Computed values

We ran TASK on YPd2Zn4 (P42/mnm) and found that its density of states within about 0.4 eV of the Fermi level is 0.318 states/eV per atom.

We ran HSE06 on a neutral P antisite on the Se site (P$_{\mathrm{Se}}$) in ZrScPSe (R3m) (cell size N$_{atoms}$ = 52) and found that its density of states within about 0.4 eV of the Fermi level is 0.252 states/eV per atom.

When Se substituting for S in RbEuS2 (R-3m) (1 in 14) is calculated with r²SCAN, the density of states within about 0.4 eV of the Fermi level is 0.563 states/eV per atom, the spin polarisation near the Fermi level is 93.03 %, the net spin moment of the cell is 42 μB and the largest spin moment on one atom is 6.379 μB.

We ran r²SCAN on Si-site Sb (Sb$_{\mathrm{Si}}$) in Zr$_3$GeSi (C2/m) (1 out of 6) and found that its density of states within about 0.4 eV of the Fermi level is 0.665 states/eV per atom.

When a neutral Ta antisite on the Sc site (Ta$_{\mathrm{Sc}}$) in Fe$_4$TaSc (F-43m) (cell size N$_{atoms}$ = 24) is calculated with optB86b-vdW, the density of states within about 0.4 eV of the Fermi level is 1.031 states/eV per atom, the spin polarisation near the Fermi level is -12.18 %, the net spin moment of the cell is 25.36 μB and the largest spin moment on one atom is 1.842 μB.

When a neutral La-on-Fe antisite in LaFeCoB2 (I-4m2) (25-atom cell) is calculated with HSE06 (remark: doubtful: the average over energy may be far from the value at the Fermi level itself, and can even change the other way), the density of states within about 0.4 eV of the Fermi level is 0.305 states/eV per atom.

When Ga$_4$PtRu$_2$ (I4/mmm) is calculated with r2SCAN+SOC, the density of states within about 0.4 eV of the Fermi level is 0.377 states/eV per atom.

When Mo-site Se (Se$_{\mathrm{Mo}}$) in cubic MoBaO$_3$ (1 out of 8) is calculated with r2SCAN+D3(BJ), the density of states within about 0.4 eV of the Fermi level is 0.359 states/eV per atom.

When Zn$_3$AuSr (I4mm) is calculated with MGGAC, the density of states within about 0.4 eV of the Fermi level is 0.480 states/eV per atom.

We ran PBEsol+SOC on half-Heusler NiErSb (F-43m) and found that its density of states within about 0.4 eV of the Fermi level is 1.947 states/eV per atom, its largest spin moment on one atom is 2.493 μB and its largest orbital moment on one atom, in size is 3.246 μB.

We ran HSE06 on RuMg$_3$O$_6$ (R-3) and found that its density of states within about 0.4 eV of the Fermi level is 0.190 states/eV per atom, its spin polarisation near the Fermi level is 99.06 % and its largest spin moment on one atom is 1.670 μB.

We ran MS-B86bl on delta-Al$_3$Pd$_2$ and found that its density of states within about 0.4 eV of the Fermi level is 0.235 states/eV per atom.